First-principles data

Al2 La1 Lu1 O6 (space group P-3m1), on the lattice of YLuAl2O6 by r2SCAN → calculated band gap 4.42 eV
B8 Cr1 Ni1 (space group C2/m) by PBEsol → density of states within about 0.2 eV of the Fermi level 0.446 states/eV per atom, spin polarisation near the Fermi level -2.12 %, largest spin moment on one atom 0.109 μB
As3 In4 P1 (space group Amm2) by PET-OMat-S (machine-learned potential) → lowest optical phonon at the zone centre (negative if imaginary) 42.72 cm⁻¹
NiW (space group P4/mmm) by PBEsol → lattice constant a 2.650 Å, lattice constant c 3.690 Å, density 15.55 g/cm³, mean distance to the nearest neighbour 2.629 Å, shortest distance from Ni to its first shell of neighbours 2.629 Å, longest distance from Ni to its first shell of neighbours 2.650 Å
Al5 As5 In2 Sb2 (space group R3m), +2% biaxial strain in the (0001) plane, other dimensions held by PBE (remark: doubtful: the gap is so narrow that the bands may be crossed or inverted) → calculated band gap 0.11 eV
Au1 Co1 Sn2 Zr2 (space group R3m) by PW91 → hole mass (harmonic mean over directions) 0.512 m_e
Ge2 Hf1 O5 Zn1 (space group P3m1) by rVV10 (remark: doubtful: the gap is so narrow that the bands may be inverted) → mean electron effective mass 0.60 electron masses
ZrI4 (space group P-43m) by HSE06 → calculated smallest direct gap 3.676 eV